Simulation summary

Sr3Cu2O5 (space group Cmmm); r²SCAN; ρ 5.654 g/cm³; mean nearest-neighbour (NN) spacing 2.131 angstrom; lattice parameter a 3.975 angstrom; unit cell dimension b 20.60 angstrom; unit-cell edge length c 3.371 angstrom; average distance from the Cu site to its 4 nearest neighbors 1.970 angstrom
WMn3Te8 (space group R-3m); rev-vdW-DF2; ρ 7.328 g/cm³; mean nearest-neighbour (NN) spacing 2.685 angstrom; lattice parameter a 7.425 angstrom; unit-cell edge length c 19.50 angstrom; average distance from the W site to its 6 nearest neighbors 2.726 angstrom
Cu2CdSiO4 (space group Ama2); r²SCAN; ρ 5.729 g/cm³; mean nearest-neighbour (NN) spacing 1.813 angstrom; lattice parameter a 5.719 angstrom; unit cell dimension b 5.792 angstrom; unit-cell edge length c 11.61 angstrom; mean first-shell distance ⟨R⟩ for the O site 1.981 angstrom
CoCu (space group R-3m); PBEsol; ρ 9.364 g/cm³; mean nearest-neighbour (NN) spacing 2.458 angstrom; lattice parameter a 2.458 angstrom; unit-cell edge length c 12.46 angstrom; shortest Cu nearest-neighbor distance 2.458 angstrom
La6GdSe8 (space group Fm-3m), (001) plane strained biaxially by -1.2%; PBEsol; ρ 6.396 g/cm³; mean nearest-neighbour (NN) spacing 2.939 angstrom; smallest first-neighbour distance of lanthanum 2.960 angstrom; distance from lanthanum to the furthest atom in its first coordination sphere 3.005 angstrom; strain along the (001) plane normal 0.274 %
C14H12N2S4 (space group P-1); r2SCAN+D3(BJ); ρ 1.605 g/cm³; mean nearest-neighbour (NN) spacing 1.198 angstrom; lattice parameter a 4.383 angstrom; unit cell dimension b 8.927 angstrom; unit-cell edge length c 9.280 angstrom; mean first-shell distance ⟨R⟩ for the S site 1.695 angstrom
Ag12In3Bi (space group Im-3m); r²SCAN; ρ 10.13 g/cm³; mean nearest-neighbour (NN) spacing 2.946 angstrom; lattice parameter a 8.460 angstrom; average distance from the Bi site to its 12 nearest neighbors 3.043 angstrom
CrPtF6 (space group P-1); PBEsol; ρ 6.092 g/cm³; mean nearest-neighbour (NN) spacing 1.892 angstrom; lattice parameter a 4.884 angstrom; unit cell dimension b 5.014 angstrom; unit-cell edge length c 5.292 angstrom; average distance from the Cr site to its 6 nearest neighbors 1.887 angstrom
RuCo8 (space group I4/mmm); r²SCAN; ρ 9.330 g/cm³; mean nearest-neighbour (NN) spacing 2.460 angstrom; lattice parameter a 7.557 angstrom; unit-cell edge length c 3.569 angstrom; average distance from the Ru site to its 12 nearest neighbors 2.556 angstrom
Zr6MoCu (space group Pmmm); r²SCAN; ρ 7.129 g/cm³; mean nearest-neighbour (NN) spacing 2.924 angstrom; lattice parameter a 3.350 angstrom; unit cell dimension b 6.532 angstrom; unit-cell edge length c 7.524 angstrom; mean first-shell distance ⟨R⟩ for the Zr site 3.180 angstrom
HgMgSeTe (space group P-4m2); r²SCAN; ρ 5.769 g/cm³; mean nearest-neighbour (NN) spacing 2.690 angstrom; lattice parameter a 4.484 angstrom; unit-cell edge length c 12.35 angstrom; average distance from the Mg site to its 4 nearest neighbors 2.684 angstrom
Mg2ZnSnO4 (space group C2/m); r²SCAN; ρ 5.330 g/cm³; mean nearest-neighbour (NN) spacing 2.097 angstrom; lattice parameter a 10.39 angstrom; unit cell dimension b 3.046 angstrom; unit-cell edge length c 5.929 angstrom; lattice angle β of the conventional cell 99.80 degrees
boron subphosphide (space group R-3m); PBEsol; ρ 2.622 g/cm³; mean nearest-neighbour (NN) spacing 1.762 angstrom; lattice parameter a 5.971 angstrom; unit-cell edge length c 11.79 angstrom; average distance from the P site to its 3 nearest neighbors 1.909 angstrom [expt.: density 2.597 g/cm³ (boron carbide type, 300 K, X-ray), a = 5.984, c = 11.85 Å (rhombohedral)]
VSi (space group Fm-3m); r²SCAN; ρ 4.549 g/cm³; mean nearest-neighbour (NN) spacing 2.434 angstrom; lattice parameter a 4.868 angstrom; shortest V nearest-neighbor distance 2.434 angstrom
In5GaN5As (space group P3m1); r²SCAN; ρ 6.561 g/cm³; mean nearest-neighbour (NN) spacing 2.149 angstrom; lattice parameter a 3.564 angstrom; unit-cell edge length c 18.15 angstrom; average distance from the N site to its 4 nearest neighbors 2.154 angstrom
Pb2ZnS3 (space group Immm); r²SCAN; ρ 6.887 g/cm³; mean nearest-neighbour (NN) spacing 2.681 angstrom; lattice parameter a 3.875 angstrom; unit cell dimension b 5.855 angstrom; unit-cell edge length c 12.24 angstrom; average distance from the Zn site to its 6 nearest neighbors 2.674 angstrom